Simulation summary

According to SevenNet-l3i5 (machine-learned potential), a (11-20)-oriented Co2LaRu surface (#160) (8.3 Å film) has a specific surface energy of 1.57 J/m².
According to BEEF-vdW, Mo2GaC MAX phase (P63/mmc) has a density of states within about 0.4 eV of the Fermi energy of 0.598 states/eV per atom.
According to r²SCAN+rVV10+SOC, AuIrV6 (#200) has a density of states within about 0.4 eV of the Fermi energy of 0.998 states/eV per atom.
According to r²SCAN+SOC, indium replacing tin (In_{Sn}) in SnZr3 (#221) (1 in 8) has a density of states within about 0.4 eV of the Fermi energy of 1.111 states/eV per atom.
According to r2SCAN, strontium replacing barium (Sr_{Ba}) in Ba4Sb3 (#220) (1 in 16) has a substitution energy of 0.16 eV.
According to HSE06, the (100) surface of Cs2TiClBr5 (I4mm) (7.5 Å film) has an EA of 4.14 eV.
According to HSE06, LaRhNP (P4/nmm) has a calculated E_gap of 0.00 eV.
At the r2SCAN level, a (1 1 0)-oriented AlO4W surface (#12) (9.7 Å film) shows an EA of 4.24 eV.
According to r²SCAN+SOC, aluminum replacing zinc (Al_{Zn}) in GaIr2Zn2 (#127) (1 in 12) has a density of states within about 0.4 eV of the Fermi energy of 0.309 states/eV per atom.
According to PBEsol, a (0 1 0)-oriented AsBi3S3 surface (#11) (6.2 Å film) has an electron work function of 4.63 eV.
According to vdW-DF3-opt2, a (10-10)-oriented CaCuSn surface (#189) (6.4 Å film) has a density of states within about 0.2 eV of the Fermi energy of 0.674 states/eV per atom.
According to HSE06, a (1 0 0)-oriented Cu4Pt5 surface (#139) (4.0 Å film) has a density of states within about 0.2 eV of the Fermi energy of 0.746 states/eV per atom.